First-principles data

| crystal | space group | functional | volume [Å³/atom] |
|---|---|---|---|
| Ba3FeNb2O9 | P-3m1, No. 164 | r2SCAN | 13.7 |